Simulation summary

Task: estimate the r2SCAN+rVV10 result for a 6-atom Au cluster on TiN(111), with a full layer of NH in the places of the next N (lowest heaped or upright form) (remark: an idealized termination).
Answer: minimum Au-Au interatomic distance in the cluster 2.61 angstrom, minimum distance to surface N atoms 2.20 angstrom, cluster net charge from Bader analysis -0.31 e, Hirshfeld net spin population N↑ − N↓ of the cluster 0.0 μ_B and E_adh (vs. isolated cluster at its as-adsorbed geometry, positive if bound) 2.27 eV